Computed values

formula	symmetry	method	remark	energy of mixing ΔE_mix (reference states: MoIr5 and VIr5, both in space group P-62m) [meV/atom]
Ir10MoV	Imm2, #44	vdW-DF-C09	doubtful: it includes the strain energy of another functional's geometry	-0.400